ScGaAlN3 (Cmc21), neutral Sc interstitial, 24-atom cell, from the pure elements
functional: DFT (PBEsol)
formation energy: 3.95 eV

Ti$_2$GaC MAX phase, Bi at the Ti position, 1 in 16
functional: DFT (PBEsol)
density of states within about 0.4 eV of the Fermi level: 0.398 states/eV per atom

BaVS3 (C2221), (110) surface, 22.9 Å film
functional: DFT (r2SCAN)
surface energy: 0.21 J/m²

K₂NaYI₆ (R3, No. 146)
functional: hybrid DFT (HSE06)
lattice constant a: 8.470 Å
lattice constant c: 21.46 Å

Si2C (I41/amd), (110) surface, 6.9 Å film
functional: hybrid DFT (HSE06)
density of states within about 0.2 eV of the Fermi level: 0.119 states/eV per atom

Hf4Ta4Ga3Si (P2)
functional: hybrid DFT (HSE06)
formation energy: -0.49 eV per atom

NiAs-type PtSn (P63/mmc), Lu substituting for Pt, 1 in 16
functional: DFT (PBEsol)
density of states within about 0.4 eV of the Fermi level: 0.417 states/eV per atom

Cr (Pm$\bar{3}$n), Nb at a substitutional site (14-fold site), 1 in 32
functional: r2SCAN+SOC
density of states within about 0.4 eV of the Fermi level: 0.711 states/eV per atom

MgPd$_2$(010) surface (Pnma), 8.2 Å film
functional: HISS
remark: doubtful: it includes the strain energy of another functional's geometry
surface energy: 1.31 J/m²

InSn3 (P63/mmc), (0001) surface, 8.2 Å film
functional: PET-OMAD-S (machine-learned potential)
surface energy: 0.40 J/m²

CaMgY$_2$ (P4mm), neutral Y vacancy (next to 4 Mg and 8 Y), 32-atom cell, from the pure elements
functional: DFT (r2SCAN)
formation energy: 2.07 eV

Li2O (P42/mnm), (110) surface, 12.1 Å film
functional: DFT (PBEsol)
ionization potential: 3.14 eV